Calculated properties

Within optB88-vdW//rev-vdW-DF2, WBr5(ads) → WBr4(ads) + Br(ads) on the W(110) surface (remark: this method puts whole depositions too far uphill) is found to have a ΔE of reaction with adsorbates at infinite separation of -1.11 eV.
Within LAK on r2SCAN geometries, a Zn atom (neighbours O at 1.87, 1.88 and 1.91 Å; nearest metal Zn at 2.89 Å; 2.07 Å from the defect) at an O vacancy (charge +1; the missing O was bonded to 1 Ga and 2 Zn; nearest metals Ga at 1.9 Å, Zn at 2.1 Å, Zn at 2.5 Å, Zn at 3.2 Å and Ga at 3.3 Å) in amorphous indium gallium zinc oxide with an atomic ratio of In:Ga:Zn = 1:1:2 (remark: not checked against measurements; a learned potential made the glass; the isotropic part lacks core polarization; this form is never the stable one in HSE06) is found to have a ⁶⁷Zn Fermi contact coupling constant of 14.9 MHz, a smallest-magnitude principal component of the zinc-67 hyperfine interaction of 10.0 MHz, a ⁶⁷Zn hyperfine principal value (intermediate in magnitude) of 11.0 MHz and a zinc-67 principal hyperfine parameter A of largest magnitude of 23.7 MHz.
Within PBE0-D3(BJ)//ωB97X-D3(BJ), the gas-phase dissociative electron attachment e⁻ + tBuSH → CH3C(CH2)(CH3)SH + H⁻ (parent molecule: tert-butanethiol) (remark: not checked against measurements) is found to have a thermodynamic energy threshold E<sub>thr</sub> at 0 K of 3.52 eV.
The reaction Ru(cymene)(chd) → C16H21Ru* + H* (by C-H scission; Ru(cymene)(chd) = (1,3-cyclohexadiene)(p-cymene)ruthenium) at a full inhibitor layer of aniline (bound by aniline → C6H6N* + ½ H2; 1.9 per nm²) on bare Ru(0001) (1.57 nm² cell) was studied in r2SCAN+rVV10, where its reacting C-H distance at the transition state equals 1.66 Å, its reacting H-Ru distance at the transition state equals 1.73 Å and its reacting C-Ru distance at the transition state equals 2.19 Å.
the gas-phase dissociation Hacnac → CH3C(O)CHC(CH3)NH + CH3 (parent molecule: 4-methylamino-3-penten-2-one) was studied in r2SCAN-D4//ωB97X-D3(BJ) (remark: not checked against measurements), where its bond cleavage energy at 0 K equals 3.14 eV.
An N atom (bonded to 2 C and Hf; one of 2 alike) of intact adsorbed HfCp(NMe2)3 on clean (110) surface of NiAl (adsorbate coverage of 1.08 per nm²) was studied in PBEsol ΔSCF on r2SCAN+rVV10 geometries (remark: not checked against measurements; the hole is probably overscreened in this small cell; a charge-transfer final state, so the main line may lie higher), where its chemical shift ΔE<sub>b</sub> of the N 1s core level, vacuum-referenced by adding the adsorbate-free surface's work function, relative to N bound to 2 C and Hf in an isolated HfCp(NMe2)3 molecule equals 1.08 eV.
Within r2SCAN-D4//ωB97X-D3(BJ), the reactant complex of the gas-phase reaction Al(CH3)3 + cyclo[NHSiH2NHSiH2] → Al(cyclo[NSiH2NHSiH2])(CH3)2 + CH4 (singlet; second reactant: a molecular model of a silazane ring of two Si; surface modeled: silicon nitride) (remark: not checked against measurements; a structure keeps a stray imaginary mode) is found to have a 298 K enthalpy referenced to the isolated reactants of -86.4 kJ/mol.
Within HSE06, Mn on Zn's site in ZnInGaO4 in R3m (remark: this method missed its lab check) is found to have a highest stable charge q of 3 e and a minimum stable charge state of 0.00 e.
the cleavage of adsorbed CCCC into 2 surface-bound C2 fragments on the silicon-terminated (011) surface of PtSi (unit cell with b < a < c) was studied in harmonic transition-state theory on r2SCAN+rVV10//rev-vdW-DF2 (remark: the same calculation in rev-vdW-DF2 missed its lab check on barriers), where its log₁₀ of the forward rate constant k<sub>f</sub> (s⁻¹) at 200 °C equals -22.0, its log₁₀ of the forward rate constant k<sub>f</sub> (s⁻¹) at 300 °C equals -15.9, its log₁₀ of the forward rate constant k<sub>f</sub> (s⁻¹) at 400 °C equals -11.7 and its log10 of the reverse reaction rate per site in s⁻¹ at unit coverages and 300 °C equals 2.4.
Within r2SCAN+rVV10, the reaction O-H* + Hf(MeCp)2Me(OMe) → O-Hf(MeCp)2Me* + MeOH (Hf(MeCp)2Me(OMe) = methoxo(methyl)bis(methylcyclopentadienyl)hafnium) at a full inhibitor layer of (dimethylamino)trimethylsilane (bound by SiMe3(NMe2) + H* → SiC3H9* + C2H7N; 2.8 per nm²) on non-crystalline SiO<sub>2</sub> with 4.1 surface OH groups per square nanometer (A = 1.45 nm² per cell) (remark: one patch of a glass that a learned potential made; the slab has a lower form) is found to have a Bader charge of the reacting H atom at the transition state of 0.68 e and a Bader charge of the reacting Hf atom at the transition state of 2.26 e.
Within B2GP-PLYP-D3(BJ)//ωB97X-D3(BJ), the gas-phase EI fragmentation pathway Ge<sub>2</sub>H<sub>4</sub> + e⁻ → GeH<sub>2</sub>GeH + H⁺ + 2e⁻ (parent molecule: digermene) (remark: not checked against measurements) is found to have a thermodynamic energy threshold E<sub>thr</sub> at 0 K of 16.37 eV.
Within HSE06 on r2SCAN geometries, a hydroxyl's H at an O vacancy holding two H (charge +2) in amorphous indium gallium zinc oxide with an atomic ratio of In:Ga:Zn = 10:1:1 (remark: such values missed their lab check, which had only other elements; a learned potential made the glass) is found to have a mean magnitude of the ²H quadrupolar coupling constant C_Q over 4 sites of 0.233 MHz, a lowest absolute value of C_Q(²H) across 4 sites of 0.126 MHz, a ²H nuclear quadrupole coupling constant C_Q (absolute value, maximum over 4 sites) of 0.303 MHz and a 1σ spread in the magnitude of C_Q(²H) across 4 sites of 0.084 MHz.
A Ti atom (in Cl2Ti; bonded to 2 Cl, and to 4 Mo of the surface) of reacted TiCl4 (split into Cl2Ti (on Mo) and 2 × Cl (on Mo)) on clean (110) surface of molybdenum (adsorbate coverage of 0.89 per nm²) was studied in RPBE ΔSCF on r2SCAN+rVV10 geometries (remark: its lab check passed, but had no case like this; its calibration, in a metal, may not carry over; other products may be lower; less sure for a transition metal in a compound), where its Ti 2p3/2 binding energy (referenced to the Fermi level, calibrated to one measured line) equals 454.15 eV.
Within transition-state theory on r2SCAN+rVV10, the reaction N-[C3H7Cl2Si]* + MoCl5 → N-MoCl4* + [C3H7Cl2Si]Cl at a full inhibitor layer of trichloro(propyl)silane (bound by Si(nPr)Cl3 + H* → SiC3H7Cl2* + HCl; 2.6 per nm²), less one molecule per cell, on non-crystalline Si<sub>3</sub>N<sub>4</sub> with 4.3 surface NH<sub>2</sub> and 4.3 surface NH per square nanometer (at a gas pressure of 10 Pa, in a 1.16 nm² simulation cell) (remark: not checked against measurements; from a constrained structure, not a true saddle; its edge-sharing tetrahedra may be unusually reactive; one patch of a glass that a learned potential made; the separated products may be too high; the slab has a lower form; with estimated vibrations) is found to have a log10 of the net turnover frequency in s⁻¹ at 250 °C, neglecting competing reactions of -20.0, a log10 of the net turnover frequency in s⁻¹ at 400 °C, neglecting competing reactions of -16.0 and a log10 of the net turnover frequency in s⁻¹ at 550 °C, neglecting competing reactions of -13.4.
Within HSE06, the point defect P<sub>Se</sub> in 2H-MoSe<sub>2</sub> (chemical potentials referenced to the elemental phases) (remark: not checked against measurements) is found to have a formation energy ΔE<sub>f</sub> with the Fermi level at the center of the bandgap of 0.91 eV, a stable charge state q at midgap E<sub>F</sub> of -1 e, a defect formation energy ΔH<sub>D</sub>,q (q = 0, E<sub>F</sub> = E<sub>V</sub>) of 1.36 eV and a defect formation energy ΔH<sub>D</sub>,q (q = -1, E<sub>F</sub> = E<sub>V</sub>) of 1.62 eV.
The reaction C4H10O3P* + H2 → BuPO3H2 + H* at a full inhibitor layer of butylphosphonic acid (bound by BuPO3H2 + OH* → PC4H10O3* + H2O; 3.4 per nm²) on non-crystalline TiO<sub>2</sub> with 4.1 surface OH groups per square nanometer (at a gas pressure of 10 Pa, in a 1.46 nm² simulation cell) was studied in transition-state theory on rev-vdW-DF2//r2SCAN+rVV10 (remark: r2SCAN+rVV10 missed its lab check on layers' densities and losses; a lower path may exist; no saddle was found; one patch of a glass that a learned potential made; the loss may only thin the layer), where its log10 of the net turnover frequency in s⁻¹ at 150 °C, neglecting competing reactions equals -27.8, its log10 of the net turnover frequency in s⁻¹ at 250 °C, neglecting competing reactions equals -20.5, its log10 of the net turnover frequency in s⁻¹ at 350 °C, neglecting competing reactions equals -15.5 and its log10 of the net turnover frequency in s⁻¹ at 450 °C, neglecting competing reactions equals -12.0.